- the reaction MoOCl4* → MoOCl3* + Cl* on Mo(110) precovered with 5.3 O per nm², 1.12 nm² cell: optB88-vdW//rev-vdW-DF2 (remark: the same calculation in rev-vdW-DF2 missed its lab check on clean surfaces' barriers; the layer rearranges into a higher form than its reference, and a lower one may exist; an adsorbed state may be short-lived; it may split as it lands) transition-state energy relative to the adsorbed reactant 0.01 eV
- dissociation of adsorbed CH₃O into adsorbed CH₃ and O on Ru(0001): rev-vdW-DF2 (remark: this method missed its lab check) transition-state energy relative to the adsorbed reactant 1.27 eV